- As4 Ga1 In4 Sb1(100) surface (I-4m2, #119), film thickness 4.3 Å: r²SCAN specific surface energy 0.4 J/m^2
- S4 Sn1 V1 (P2/c, #13), two-dimensional structure, 2-layer-thick film: r2SCAN+D3(BJ) net magnetization 0.2 μB per atom
- Pd5 Se4 (P2_1/c, #14): r²SCAN elastic-constant Debye temperature TD 240.2 K
- C5 Ge1 Si6 (Pm, #6), B(C) defect (site 3 of 5), 1 in every 10 substituted: r²SCAN near-Fermi-level density of states (DOS, window half-width ≈ 0.4 eV) 0.038 states/eV per atom
- Br5 In1 Na4(100) surface (I4/m, #87), film thickness 14.4 Å: r²SCAN E_vac − E_VBM 4.2 eV
- Ag3 Au1 In8 (Ibam, #72): SevenNet-l3i5 (machine-learned potential) heat of formation -0.1 eV per atom
- Co1 Ga1 Ti2(110) surface (P4/mmm, #123), film thickness 5.9 Å: r²SCAN workfunction 4.1 eV
- Al1 Mg2 Na1 S4(100) surface (I-42m, #121), film thickness 12.0 Å: GGA-PBEsol conduction band minimum below the vacuum level 4.0 eV
- A15 Nb3Ir, Cu(Ir) defect, 1 in every 8 substituted: PET-OMat-S (machine-learned potential) substitution energy E_sub 2.3 eV
- Cu2 O3 Sr1 (Cmmm, #65): MGGAC near-Fermi-level density of states (DOS, window half-width ≈ 0.4 eV) 0.302 states/eV per atom
- Mo3 Ta1 (P4/mmm, #123), W(Mo) defect (site 1 of 4), 1 in every 24 substituted: r²SCAN near-Fermi-level density of states (DOS, window half-width ≈ 0.4 eV) 0.500 states/eV per atom
- ScSi (scandium monosilicide) (Pnma, #62): r²SCAN a 7.399 Å, b lattice parameter 3.665 Å, cell length c 5.342 Å